Simulation summary

| Formula | Symmetry | Functional | Remark | Result |
|---|---|---|---|---|
| Ti2CrMo3 | R-3m | LDA | - | calculated E_gap 0.00 eV |
| FeHfInIr | F4̄3m | SCAN | - | formation energy -0.48 eV per atom |
| Sr3In2SnGe | Imm2 | HSE | - | Debye characteristic temperature from elastic data 232.8 K |
| CdHgSe₄Zn₂ | P4̄2m | GGA-PBEsol | doubtful: the gap is so narrow that the bands may be inverted | directional harmonic mean hole mass ⟨1/m_h*⟩⁻¹ 0.083 mₑ |